The niobium–nitrogen complex (Nb(W)–N(S)) in 2H-tungsten(IV) sulfide (2H polytype, at the measured lattice, charge 0, atom: Nb with 1 N at 2.03 Å and 5 S at 2.45 to 2.48 Å, part of the defect) was studied in r²SCAN, where its Nb Bader charge q (ground state) equals 1.74 e.
An added Nb atom (bonded to 4 O at 1.92 to 2.69 Å and 1 Al at 2.65 Å; 2.2 Å into the monoclinic HfO2(001) from the electrode's outer plane) at Nb on Hf's site (2.2 Å into the monoclinic HfO2(001) from the electrode's outer plane) in a stack of monoclinic HfO2(001) slab confined between the (001) faces of two Ti3AlC electrodes was studied in r²SCAN (remark: one small model of the interface; the stack's own moments are left out), where its q_Bader(Nb) in the ground state equals 1.23 e and its screening charge (electrons gained) on the core-hole atom in bands within roughly 1 eV of E_F equals 0.76.
Nb(i) diffusion in cubic hafnium(IV) carbide (HfC) (space group Fm-3m, No. 225) was studied in r²SCAN, where its Bader charge on Nb at the saddle point equals 1.16 e, its μ(Nb) at the transition state equals 0 μB, its transition-state relaxation volume equals 29.0 Å^3, its closest Nb-C contact in the saddle-point configuration equals 1.99 Å and its closest Nb-Hf contact in the saddle-point configuration equals 2.26 Å.
single Nb atom on free-standing monolayer 1H-WSe2 with one Se of the top layer substituted by O (landing site for approach from below) was studied in r²SCAN+rVV10, where its net Bader charge of Nb equals 0.80 e, its Hirshfeld atomic spin moment, Nb equals 3.10 μB, its total magnetisation equals 5 μB, its minimum Nb–Se separation equals 2.53 Å and its minimum Nb–W separation equals 3.14 Å.
Within r²SCAN+rVV10, single Nb atom on suspended h-BN monolayer containing one Stone-Wales (5-7-7-5) defect (landing site for approach from below) (remark: the atom heals the defect) is found to have a net Bader charge of Nb of 0.69 e, a Hirshfeld atomic spin moment, Nb of 2.66 μB, a total magnetisation of 3 μB, a minimum Nb–N separation of 2.22 Å and a minimum Nb–B separation of 2.27 Å.